First-principles data

Formula & Symmetry & Theory & Result \\
\hline
Hf$_2$TiTe$_4$ & C2/m, monoclinic & r2SCAN+rVV10 & single-crystal elastic constant C46 11.9 GPa \\
C$_6$H$_{14}$Ge$_3$N$_2$O$_6$ & P2$_1$2$_1$2, orthorhombic & r2SCAN+rVV10 & electron band mass 0.96 m0 \\
Cs$_3$Pa$_3$ZrTe$_8$ & R$\bar{3}$m, rhombohedral & r2SCAN+rVV10 & average Bader charge of Cs 0.76 e; average Bader charge of Pa 1.78 e; average Bader charge of Zr 1.65 e; average Bader charge of Te -1.16 e \\
In$_3$NpCl$_7$ & Cm, monoclinic & r2SCAN+U & NN Np–Cl separation 2.63 Å; NN In–Cl separation 2.77 Å \\